Calculated properties

When the Ru3Fe(0001) surface in #194 (6.2 Å film) is calculated with LDA (remark: doubtful), the mean density of states in a window of roughly ±0.2 eV centred on E_F is 1.150 states/eV per atom.

We ran PET-OMAD-S (machine-learned potential) on GaCo2As in #4 and found that its volume per atom is 12.1 Å3/atom.

We ran LDA on a freestanding sheet of BiSb3Te6 in #8 (1 layer) and found that its E_vac − E_CBM is 4.48 eV.

We ran PBE+D3(BJ) on a freestanding sheet of FeOCl-type HfNCl (1 layer) and found that its formation energy is -1.87 eV/atom.

We ran PBEsol on the RbCl(110) surface in #221 (11.0 Å film) and found that its calculated direct gap E_g,dir is 4.316 eV. In the lab, bulk RbCl (NaCl structure, Fm-3m) shows a band gap of 8.5 eV.

We ran r2SCAN+D3(BJ) on a freestanding sheet of AgP2SbSe6 in #5 (1 layer) and found that its calculated VBM–CBM gap is 1.63 eV.

When the TaSrNO2(010) surface in #26 (11.5 Å film) is calculated with PBE (remark: doubtful: it includes the strain energy of another functional's geometry), the surface energy per unit area is 1.76 J/m2.

We ran optB88-vdW on P substituting for Se (site 1 of 4) in NbW2MoSe8 in Imm2 (12.5% P) (remark: doubtful) and found that its mean density of states in a window of roughly ±0.4 eV centred on E_F is 0.474 states/eV per atom.